Computed values

## 2H-AuAlO₂, (101̄0) surface plane, 7.6 Å thin film
MACE-MPA-0 (machine-learned potential) results
surface energy γ: 0.83 J/m^2